Computed values

Compound  Symmetry  Case  Method  Remark  γ_surf [J/m²]
TiHf₂NbO₈(010)  No. 65  10.2 Å thick  PBEsol  -  0.86
ScAgTe₂(001)  No. 113  18.2 Å thick  PBEsol  -  0.30
Ag₂GaAl₆(100)  No. 12  16.9 Å thick  HSE06  doubtful: it includes the strain energy of another functional's geometry  1.02
RhPdZnAl(110)  No. 99  4.3 Å thick  PBEsol  -  1.81